C54 TiSi2(001) with one adsorbed Al atom per cell, 157 Å² surface cell, with a the shortest axis and c the longest
functional: r²SCAN
remark: not checked against measurements; the bare face reconstructs in this cell
share of surface-reflected electrons that conserve k∥: 0.58
interband reflection probability of electrons: 0.36

CsCl-type RuAl(110) roughened by a two-layer-high mound of about one monolayer of its own atoms, 101 Å² surface cell
functional: r²SCAN
remark: not checked against measurements
share of surface-reflected electrons that conserve k∥: 0.33
interband reflection probability of electrons: 0.45

CsCl-type RhAl(110) roughened by a compact island of about half a monolayer of its own atoms, 100 Å² surface cell
functional: r²SCAN
remark: not checked against measurements; a wider cell would probably scatter more
share of surface-reflected electrons that conserve k∥: 0.65
interband reflection probability of electrons: 0.22

H adsorbed on Si-terminated NiSi(001) (MnP structure, one adatom per cell), cut with its top layer 0.59 Å above the next (Ni) layer, 103 Å² surface cell
functional: r²SCAN
remark: not checked against measurements; the bare face reconstructs in this cell
share of surface-reflected electrons that conserve k∥: 0.66
interband reflection probability of electrons: 0.34

fcc Rh(100) roughened by a half-monolayer strip of its own atoms between two straight steps, steps about 13.4 Å apart, 72 Å² surface cell
functional: r²SCAN
remark: not checked against measurements
share of surface-reflected electrons that conserve k∥: 0.41
interband reflection probability of electrons: 0.33

fcc Cu(100) with one adsorbed Cu atom per cell, 102 Å² surface cell
functional: r²SCAN
remark: not checked against measurements
share of surface-reflected electrons that conserve k∥: 0.80
interband reflection probability of electrons: 0.00

Si-terminated fluorite NiSi2(111) with one adsorbed S atom per cell, cut with its top layer 0.78 Å above the next (Ni) layer, 151 Å² surface cell
functional: r²SCAN
remark: not checked against measurements
share of surface-reflected electrons that conserve k∥: 0.95
interband reflection probability of electrons: 0.25

face-centered cubic Ir(100) with randomly deposited, annealed O at an areal density of 14.4 atoms/nm², mean of 2 samples, 118 Å² surface cell
functional: r²SCAN
remark: not checked against measurements
share of surface-reflected electrons that conserve k∥: 0.27
interband reflection probability of electrons: 0.45

Pnma Rh2Si(010) with one adsorbed H atom per cell, 80 Å² surface cell
functional: r²SCAN
remark: not checked against measurements; a wider cell would probably scatter more
share of surface-reflected electrons that conserve k∥: 0.83
interband reflection probability of electrons: 0.43

thin melt-quenched TiN film on fcc Ir(110), layer of 45 atoms per nm², mean of 2 samples, 125 Å² surface cell
functional: r²SCAN
remark: not checked against measurements; a learned potential made the layer; so thin a layer can crystallize, which makes the result depend on the cell
share of surface-reflected electrons that conserve k∥: 0.53
interband reflection probability of electrons: 0.37

CsCl-type NiAl(110) under a thin melt-quenched SiO2 layer deposited with about 4 extra O atoms per nm², layer of 43 atoms per nm², mean of 2 samples, 93 Å² surface cell
functional: r²SCAN
remark: not checked against measurements; a learned potential made the layer
share of surface-reflected electrons that conserve k∥: 0.36
interband reflection probability of electrons: 0.11

MnP-type PtSi(010) under a thin melt-quenched TiN layer, layer of 43 atoms per nm², mean of 2 samples, 134 Å² surface cell
functional: r²SCAN
remark: not checked against measurements; a learned potential made the layer; so thin a layer can crystallize, which makes the result depend on the cell
share of surface-reflected electrons that conserve k∥: 0.36
interband reflection probability of electrons: 0.56

face-centered cubic Ag(111) with randomly deposited, annealed O at an areal density of 4.3 atoms/nm², mean of 2 samples, 117 Å² surface cell
functional: r²SCAN
remark: not checked against measurements; some of the deposited atoms didn't stay
share of surface-reflected electrons that conserve k∥: 0.29
interband reflection probability of electrons: 0.00

D513 Ni2Al3(11-20) under a thin melt-quenched TiN layer, layer of 44 atoms per nm², mean of 2 samples, 135 Å² surface cell
functional: r²SCAN
remark: not checked against measurements; a learned potential made the layer; so thin a layer can crystallize, which makes the result depend on the cell
share of surface-reflected electrons that conserve k∥: 0.39
interband reflection probability of electrons: 0.60

fcc Rh(100) coated with a thin Ti film made by melt-and-quench, layer of 26 atoms per nm², mean of 2 samples, 116 Å² surface cell
functional: r²SCAN
remark: not checked against measurements; a learned potential made the layer; so thin a layer can crystallize, which makes the result depend on the cell; the samples are probably one ordered structure
share of surface-reflected electrons that conserve k∥: 0.53
interband reflection probability of electrons: 0.40

CsCl-type NiAl(110) with one surface Al vacancy per cell, 93 Å² surface cell
functional: r²SCAN
remark: not checked against measurements
share of surface-reflected electrons that conserve k∥: 0.69
interband reflection probability of electrons: 0.09

C11b MoSi2(110) with a flat, clean surface, 142 Å² surface cell
functional: r²SCAN
remark: not checked against measurements
share of surface-reflected electrons that conserve k∥: 1
interband reflection probability of electrons: 0.00

Al-terminated θ-CuAl2(110) with 16.0 O atoms per nm², deposited at random and annealed, mean of 2 samples, cut with its top layer 1.35 Å above the next (Al) layer, termination variant 1, 163 Å² surface cell
functional: r²SCAN
remark: not checked against measurements
share of surface-reflected electrons that conserve k∥: 0.46
interband reflection probability of electrons: 0.38

O/W(110) (bcc) with one O adatom per cell, 114 Å² surface cell
functional: r²SCAN
remark: not checked against measurements
share of surface-reflected electrons that conserve k∥: 0.81
interband reflection probability of electrons: 0.14

hcp Ru(10-10) under a thin melt-quenched TiN layer, layer of 43 atoms per nm², mean of 2 samples, cut with its top layer 0.78 Å above the next, 92 Å² surface cell
functional: r²SCAN
remark: not checked against measurements; a learned potential made the layer; so thin a layer can crystallize, which makes the result depend on the cell; a lower electronic state was found but not used
share of surface-reflected electrons that conserve k∥: 0.44
interband reflection probability of electrons: 0.57

thin melt-quenched TaN film on fcc Al(111), layer of 43 atoms per nm², mean of 2 samples, 111 Å² surface cell
functional: r²SCAN
remark: not checked against measurements; a learned potential made the layer
share of surface-reflected electrons that conserve k∥: 0.17
interband reflection probability of electrons: 0.12

Pmmn Cu3Al(100) with one adsorbed N atom per cell, 92 Å² surface cell, with the a axis shorter than b
functional: r²SCAN
remark: not checked against measurements
share of surface-reflected electrons that conserve k∥: 0.56
interband reflection probability of electrons: 0.43

F/Mo(111) (bcc) with one F adatom per cell, 155 Å² surface cell
functional: r²SCAN
remark: not checked against measurements
share of surface-reflected electrons that conserve k∥: 0.83
interband reflection probability of electrons: 0.48

bcc W(110) under a thin melt-quenched Ta layer, layer of 28 atoms per nm², mean of 2 samples, 114 Å² surface cell
functional: r²SCAN
remark: not checked against measurements; a learned potential made the layer; so thin a layer can crystallize, which makes the result depend on the cell; the samples are probably one ordered structure
share of surface-reflected electrons that conserve k∥: 1
interband reflection probability of electrons: 0.02